Task: estimate the RPBE//r2SCAN+rVV10 result for the reaction N-H* + BEt3 → N-BEt2* + C2H6 (first ligand exchange) on β-Si3N4(0001) with 6.0 NH2 and 6.0 NH per nm² (1.50 nm² cell) (remark: r2SCAN+rVV10 missed its lab check on barriers).
Answer: activation barrier (from the adsorbed state) 1.35 eV, transition-state energy (relative to the separated reactants) 1.90 eV, reverse barrier (from the adsorbed products) 2.76 eV and overall barrier (largest rise from any state to a later one, desorption included) 1.90 eV

Task: estimate the HSE06-D3(BJ)//r2SCAN+rVV10 result for the reaction O-H* + WF6 → O-WF5* + HF (first ligand exchange) on α-cristobalite SiO2(101) bearing 2.4 OSiMe3 groups and 2.4 OH groups per nm² (1.63 nm² cell) (remark: r2SCAN+rVV10 missed its lab check on barriers).
Answer: activation barrier (from the adsorbed state) 1.13 eV, transition-state energy (relative to the separated reactants) 0.75 eV, reverse barrier (from the adsorbed products) 1.20 eV and overall barrier (largest rise from any state to a later one, desorption included) 1.13 eV

Task: estimate the HSE06-D3(BJ)//r2SCAN+rVV10 result for the reaction SiF4(g) → SiF3* + F* (dissociative adsorption) at two neighbouring top atoms (bare C and bare C) on 4H-SiC(000-1) with H on all other sites (0.98 nm² cell) (remark: r2SCAN+rVV10 missed its lab check on barriers; a barrierless path may exist; a lower path may exist; its electronic state is in doubt).
Answer: activation barrier (from the adsorbed state) 0.76 eV, transition-state energy (relative to the separated reactants) 0.40 eV, reverse barrier 2.50 eV and overall barrier (largest rise from any state to a later one) 0.76 eV

Q: What does rev-vdW-DF2//r2SCAN+rVV10 give for the reaction Ga(C2H5)3(g) + NH2* → NH(Ga(C2H5)2)* + C2H6(g) (exchange with a surface group; the two bonds swap partners) at a surface In atom on otherwise clean InN(10-10) (a neighbouring N bears H, 1.61 nm² cell) (remark: not checked against measurements; a higher saddle may lie on the way; other bonds change too; the surface rearranged as it relaxed)?
A: The activation barrier (from an intermediate) is 2.58 eV, the transition-state energy (relative to the separated reactants) is 0.15 eV, the reverse barrier (from an intermediate) is 1.71 eV and the overall barrier (largest rise from any state to a later one, desorption included) is 2.58 eV.

Task: estimate the RPBE//r2SCAN+rVV10 result for the reaction Si3H8(g) → Si3H7* + H* (dissociative adsorption) at the two atoms of one dimer (bare Si and bare Si) on (001)-oriented Si with an otherwise Cl-saturated 2×1 surface reconstruction (2.36 nm² cell) (remark: r2SCAN+rVV10 missed its lab check on barriers).
Answer: activation barrier (from the adsorbed state) 0.23 eV, transition-state energy (relative to the separated reactants) 0.41 eV, reverse barrier 1.96 eV and overall barrier (largest rise from any state to a later one) 0.41 eV

Q: What does r2SCAN+rVV10 give for the ligand transfer F* + BBr3 → Br* + BFBr2, which hands Br to a top Al atom (originally bonded to 6 F) on sixfold-coordinated site on the α-AlF3 (01-12) surface (1.92 nm² cell) (remark: this method missed its lab check on barriers)?
A: The activation barrier (from the adsorbed state) is 0.62 eV, the transition-state energy (relative to the separated reactants) is -0.52 eV and the reverse barrier (from the adsorbed products) is 0.86 eV.

Task: estimate the HSE06-D3(BJ)//r2SCAN+rVV10 result for the reaction SnH3* + H* → SnH2* + H2(g) (elimination from an adsorbed fragment; the group's H leaves with the other site's H) at the two atoms of one dimer (Ge-SnH3 and Ge-H) on Ge(001)-(2×1) with all other surface sites capped by H (2.56 nm² cell) (remark: not checked against measurements).
Answer: activation barrier 1.61 eV

Task: estimate the RPBE//r2SCAN+rVV10 result for the reaction C(CH3)3* → H* + CH2C(CH3)2(g) (β-hydride elimination; the group's β H atom goes to the Ga atom that bore the alkyl) at a threefold atom at the trench's edge and the dimer atom that it bears (Ga-C(CH3)3 and bare As) on β2 phase of the otherwise clean GaAs(001)-(2×4) surface (2.55 nm² cell) (remark: not checked against measurements).
Answer: activation barrier 0.92 eV, reverse barrier (from the adsorbed products) 0.23 eV and overall barrier (largest rise from any state to a later one, desorption included) 0.92 eV

Q: What does ωB97M-V//r2SCAN+rVV10 give for the etch step *TiCl + HCl(g) → *TiCl-Cl + H (on 1 O) (HCl splitting its H-Cl bond; once the site has reacted with 1 HCl) on bare anatase TiO2(001) (1.28 nm² cell) (remark: not checked against measurements; a barrierless path may exist; a higher saddle may lie on the way; the saddle covers only a later part of the step; the surface is metastable, as it has a lower form)?
A: The activation barrier (from the adsorbed state) is 0.35 eV, the transition-state energy (relative to the separated reactants) is 0.10 eV and the overall barrier (largest rise from any state to a later one) is 0.35 eV.

Q: What does rev-vdW-DF2//r2SCAN+rVV10 give for the reaction O-H* + ZrCl4 → O-ZrCl3* + HCl (first ligand exchange) on chlorinated α-Al2O3(0001) (5.1 nm⁻² terminal Cl, 5.1 nm⁻² bridging OH) (1.37 nm² cell) (remark: r2SCAN+rVV10 missed its lab check on barriers)?
A: The activation barrier (from the adsorbed state) is 1.91 eV, the transition-state energy (relative to the separated reactants) is 1.58 eV and the reverse barrier (from an intermediate) is 0.29 eV.

Task: estimate the RPBE//r2SCAN+rVV10 result for the etch step (*Ge)(*Si)(*SiCl)GeCl + Cl(g) → (*Ge)(*SiCl)GeCl2 + *Si• (Cl• breaking the Ge-Si back bond, from the Ge side) on Si0.5Ge0.5(100)-(2×1), with one Cl on each dimer atom (at a site where one Ge atom starts bonded to Cl at 2.16, Si at 2.41, Si at 2.47, Ge at 2.44 Å, 1.22 nm² cell) (remark: r2SCAN+rVV10 missed its lab check on barriers; its electronic state is in doubt; one random arrangement of the alloy; other bonds change too; semilocal DFT tends to lower or remove radicals' barriers; the saddle may be that of another motion).
Answer: activation barrier (from the adsorbed state) 0.31 eV, reverse barrier (from an intermediate) 1.03 eV and overall barrier (largest rise from any state to a later one) 0.31 eV

Q: What does HSE06-D3(BJ)//r2SCAN+rVV10 give for the reaction Al(CH3)2* → AlCH3* + CH3* (decomposition of an adsorbed fragment; the group's CH3 moves to a surface In atom that is bonded to its site, and its Al atom bonds to a surface P atom that is two bonds from its site) at two bonded surface atoms (In-CH3 and P-Al(CH3)2) on otherwise unpassivated InP(110) surface (1.47 nm² cell) (remark: r2SCAN+rVV10 missed its lab check on barriers; the surface rearranged as it relaxed)?
A: The activation barrier (from the start of the path) is 0.73 eV and the reverse barrier is 0.34 eV.